DFT results

Li2HfSSe2 [C2/m] | DFT (r2SCAN) | formation energy per atom: -1.52 eV per atom
C16H22Br6F2Sb2Sn [P-1] | vdW-DF2 | formation energy per atom: -0.29 eV per atom
ordered Os$_2$Si$_{1.5}$Ge$_{1.5}$ [C222] | MS1 (remark: doubtful: it includes the strain energy of another functional's geometry) | formation energy per atom: -0.14 eV per atom
Pd$_2$PSb$_2$Cl [P2$_1$] | DFT-PBEsol | formation energy per atom: -0.38 eV per atom